First-principles data

When Fe6NiIr intermetallic in Cmmm is calculated with r2SCAN meta-GGA, the absorptive part of the interband relative permittivity at 0.5 eV is 80, the absorptive part of the interband relative permittivity at 0.75 eV is 63, the absorptive part of the interband relative permittivity at 1 eV is 37, the absorptive part of the interband relative permittivity at 1.25 eV is 32, the absorptive part of the interband relative permittivity at 1.5 eV is 24 and the absorptive part of the interband relative permittivity at 2 eV is 20.
We ran r2SCAN meta-GGA on ScPdGa2 intermetallic in Pnma and found that its absorptive part of the interband relative permittivity at 0.5 eV is 39, its absorptive part of the interband relative permittivity at 0.75 eV is 33, its absorptive part of the interband relative permittivity at 1 eV is 30, its absorptive part of the interband relative permittivity at 1.25 eV is 24, its absorptive part of the interband relative permittivity at 1.5 eV is 22 and its absorptive part of the interband relative permittivity at 2 eV is 26.
We ran r2SCAN meta-GGA on ScHfRhCu intermetallic in F-43m and found that its absorptive part of the interband relative permittivity at 3 eV is 7.8 and its absorptive part of the interband relative permittivity at 5 eV is 11.
We ran r2SCAN meta-GGA on Sc4Ga2S (scandium gallium sulfide) in C2/m and found that its absorptive part of the interband relative permittivity at 3 eV is 8.3 and its absorptive part of the interband relative permittivity at 5 eV is 8.9.
We ran r2SCAN meta-GGA on TiCoCuIn intermetallic in F-43m and found that its absorptive part of the interband relative permittivity at 3 eV is 15 and its absorptive part of the interband relative permittivity at 5 eV is 11.
When YRh6Ga5 intermetallic in Cmmm is calculated with r2SCAN meta-GGA, the absorptive part of the interband relative permittivity at 3 eV is 15 and the absorptive part of the interband relative permittivity at 5 eV is 8.9.
When Mg3Au4Ga2 in C2/m is calculated with r2SCAN meta-GGA, the absorptive part of the interband relative permittivity at 3 eV is 9.4 and the absorptive part of the interband relative permittivity at 5 eV is 3.0.
We ran r2SCAN meta-GGA on La2Mg3Ag intermetallic in Pmm2 and found that its absorptive part of the interband relative permittivity at 3 eV is 7.7 and its absorptive part of the interband relative permittivity at 5 eV is 4.9.